DFT results

In (space group C2/m, #12) was studied in r2SCAN, where its density of states N(E) averaged over approximately E<sub>F</sub> ± 0.4 eV equals 0.475 states/eV per atom and its ω<sub>max</sub>(Γ) of the simulation cell equals 117.8 cm-1. MoNbTe<sub>8</sub>W<sub>2</sub> (space group P3m1, #156) (at 4 GPa) was studied in rev-vdW-DF2, where its density of states N(E) averaged over approximately E<sub>F</sub> ± 0.4 eV equals 0.268 states/eV per atom. MgCuO2 (space group Ama2) was studied in r2SCAN, where its density of states N(E) averaged over approximately E<sub>F</sub> ± 0.4 eV equals 0.409 states/eV per atom, its degree of spin polarisation around E<sub>F</sub> equals -85.69 % and its largest single-site spin moment (m<sub>max</sub>) equals 0.633 Bohr magnetons. NaPd<sub>2</sub> (space group P6<sub>3</sub>/mmc, #194) (+2.4% biaxial strain in the (0001) plane) was studied in WC, where its density of states N(E) averaged over approximately E<sub>F</sub> ± 0.4 eV equals 0.670 states/eV per atom. Al<sub>10</sub>Ba<sub>10</sub>BiIn (space group Pmm2, #25) (+2.4% biaxial strain in the (001) plane, other dimensions held) was studied in r2SCAN, where its density of states N(E) averaged over approximately E<sub>F</sub> ± 0.4 eV equals 0.457 states/eV per atom, its strain energy per atom equals 8.653 meV atom⁻¹ and its mean in-plane normal stress in the tension-positive convention equals 1.630 GPa. Si<sub>11</sub>Sn (space group C222, #21) (+0.75% biaxial strain in the (001) plane) was studied in GFN1-xTB (tight binding), where its density of states N(E) averaged over approximately E<sub>F</sub> ± 0.4 eV equals 0.510 states/eV per atom, its strain energy per atom equals 1.507 meV atom⁻¹ and its mean in-plane normal stress in the tension-positive convention equals 1.810 GPa. Within PBEsol, L12 MnPt<sub>3</sub> (no spin) is found to have a density of states N(E) averaged over approximately E<sub>F</sub> ± 0.4 eV of 1.868 states/eV per atom and an energy relative to the FM-initialized state of 1230 meV per Mn atom. Within PBE, NiRu<sub>11</sub> (space group P-6m2, #187) is found to have a density of states N(E) averaged over approximately E<sub>F</sub> ± 0.4 eV of 0.928 states/eV per atom. O<sub>6</sub>SeTe (space group Pmma, #51) (on the lattice of WSeO6) was studied in PBE (remark: doubtful), where its density of states N(E) averaged over approximately E<sub>F</sub> ± 0.4 eV equals 0.445 states/eV per atom. Within LDA, ordered Hf<sub>0.75</sub>Ti<sub>0.25</sub>Se<sub>2</sub> (space group Cmmm, #65) (remark: doubtful) is found to have a density of states N(E) averaged over approximately E<sub>F</sub> ± 0.4 eV of 0.493 states/eV per atom. Ru2CoNiSi8 (space group Cm) was studied in LDA, where its density of states N(E) averaged over approximately E<sub>F</sub> ± 0.4 eV equals 0.296 states/eV per atom. Within LDA, ordered SnSe<sub>0.25</sub>Te<sub>1.75</sub> (space group P3m1, #156) is found to have a density of states N(E) averaged over approximately E<sub>F</sub> ± 0.4 eV of 0.513 states/eV per atom. Co<sub>7</sub>Ge<sub>6</sub>Ti<sub>4</sub> (space group Im-3m, #229) was studied in PBEsol, where its density of states N(E) averaged over approximately E<sub>F</sub> ± 0.4 eV equals 0.634 states/eV per atom. Within PBEsol, CoMnSc<sub>12</sub>Te<sub>4</sub> (space group P-62m, #189) (at 8 GPa) is found to have a density of states N(E) averaged over approximately E<sub>F</sub> ± 0.4 eV of 0.960 states/eV per atom. Within PBE, Nb<sub>2</sub>O<sub>9</sub>Pb<sub>3</sub>Zr (space group P4mm, #99) (+1.6% uniaxial strain along [001]) is found to have a density of states N(E) averaged over approximately E<sub>F</sub> ± 0.4 eV of 0.295 states/eV per atom. Within PBE, Al<sub>3</sub>CuIn<sub>2</sub>O<sub>8</sub> (space group Cm, #8) (+1.6% biaxial strain in the (001) plane, other dimensions held) (remark: doubtful) is found to have a density of states N(E) averaged over approximately E<sub>F</sub> ± 0.4 eV of 0.111 states/eV per atom and a degree of spin polarisation around E<sub>F</sub> of -24.71 %.